{"compound": "monoclinic Cu2MgSiSe2S2", "space_group": "C2", "method": "HSE06 hybrid DFT", "calculated least direct gap [eV]": 2.48, "density [g/cm³]": 4.07, "energy above competing phases [meV/atom]": 8}
{"compound": "tetragonal V2Co", "space_group": "I4/mmm", "method": "r2SCAN meta-GGA", "formation energy [eV/atom]": -0.1}
{"compound": "MnCuGa", "space_group": "P63/mmc", "system": "(10-13) surface", "method": "r2SCAN meta-GGA", "work function [eV]": 4.2}
{"compound": "Mg2InTaO6", "space_group": "R3", "system": "(10-14) surface", "method": "r2SCAN meta-GGA", "surface energy [J/m2]": 1.4}